First-principles data

The (100) surface of CsCdInP2 (space group C2/m) (13.7 Å film) was studied in rev-vdW-DF2, where its EA equals 3.13 eV. Within GGA-PBEsol, the (100) surface of W3MoC4 (space group Imm2) (5.8 Å film) is found to have an electronic DOS in a window of about ±0.2 eV centered on the Fermi energy of 0.576 states/eV per atom. ScGa11Ge6O30 (space group P1) was studied in r2SCANh (remark: doubtful: it includes the strain energy of another functional's geometry), where its mixing enthalpy with respect to C2/c Sc2GeO5 and C2/c Ga2GeO5 equals 8.077 meV per atom. A free-standing 2D crystal of diphosphorus trisulfide (space group Pmn21) (3 layers thick) was studied in HSE06+D3, where its average nearest-neighbour interatomic distance equals 2.112 Å, its thickness between the outermost atoms equals 12.96 Å and its avg. interlayer spacing equals 5.282 Å. Within r2SCAN+D3(BJ), W2ReS5Se (space group Cm) is found to have a volume per atom of 18.3 Å³/atom. Within HSE, a neutral Ar interstitial (Ar_i) in Sc8SnSb5 (space group I-4) (relative to the pure elements, supercell of 28 atoms) (remark: doubtful: it includes the strain energy of another functional's geometry) is found to have an energy of formation of 5.85 eV. Within LDA, the (110) surface of pyrite PdN2 (space group Pa-3) (5.1 Å film) (remark: doubtful) is found to have an E_vac − E_F of 5.23 eV. A (001) slab of selenium (~11 Å thick) was studied in rev-vdW-DF2, where its E_vac − E_F equals 5.02 eV. Within LDA, a Cd-for-Ga substitution (Cd_Ga) in Ti4NiGaN2 (space group P-6m2) (substituted fraction x = 1/4) is found to have an electronic DOS in a window of about ±0.4 eV centered on the Fermi energy of 0.681 states/eV per atom. A Cd-for-In substitution (Cd_In) in ordered In0.2Al0.8P0.4As0.6 (space group I-4m2) (substituted fraction x = 1/5) was studied in MS0, where its maximum local spin moment equals 0.063 μB. Within r2SCAN+rVV10, Ti6Cu4InPb5 (space group Amm2) is found to have a calculated band gap of 0.00 eV. Within r²SCAN, Y3Pd2Al (110) (space group P4/mmm) (thickness t = 9.8 Å) is found to have an electronic DOS in a window of about ±0.2 eV centered on the Fermi energy of 0.561 states/eV per atom. A Pd-for-Co substitution (Pd_Co) (site 2 of 2) in Ru3Co2NiCu2 (space group C222) (substituted fraction x = 1/8) was studied in r²SCAN, where its electronic DOS in a window of about ±0.4 eV centered on the Fermi energy equals 1.014 states/eV per atom, its spin polarization around the Fermi energy equals -17.13 %, its total spin magnetic moment of the cell equals 23.18 μB and its maximum local spin moment equals 1.952 μB. Within HSE, SrLa2P (11-20) (space group R3m) (thickness t = 8.1 Å) is found to have a calculated band gap of 0.00 eV. Co4NiIn5 (space group P4/mmm) was studied in MACE-MPA-0 (machine-learned potential) (remark: without LO-TO splitting), where its highest-frequency Γ mode without LO–TO splitting equals 183 cm-1. Within HSE, the (11-20) surface of BaPd2Au (space group R-3m) (9.2 Å film) is found to have a calculated band gap of 0.00 eV. Within PET-OMAD-S (machine-learned potential), HfNbTa6C4 (space group Cm) is found to have a volume per atom of 13.9 Å³/atom. Within r2SCAN+rVV10, Ta2Cr (space group I4/mmm) is found to have a volume per atom of 15.7 Å³/atom. Within HSE, Bi substituting for Ge (site 1 of 4) in Ge2Si (space group P-3m1) (1 in 24) is found to have a calculated widest band gap in the vicinity of the Fermi level of 0.757 eV and a calculated electronic gap between occupied and empty levels of 0.000 eV. Within BLYP, the (110) surface of NiVO4 (space group C2/c) (13.6 Å film) is found to have a maximum local spin moment of 1.340 μB. Within r²SCAN, a Rh-for-Ca substitution (Rh_Ca) in monocalcium aluminate (space group P21/m) (substituted fraction x = 1/4) is found to have a substitution energy of 7.53 eV. Within GGA-PBEsol, NbV2C (010) (space group Cmcm) (thickness t = 8.8 Å) is found to have an E_vac − E_F of 3.99 eV. Within r²SCAN, RhCoNiAl3 (11-20) (space group P3m1) (thickness t = 8.2 Å) is found to have a calculated band gap of 0.00 eV. P substituting for Se in RbNa2TaSe4 (space group I-42m) (1 in 16) was studied in GGA-PBEsol (remark: doubtful: the cells may differ in a second way, such as a distortion that only some of them made, so their differences needn't come from the stated change), where its substitution energy equals 2.44 eV.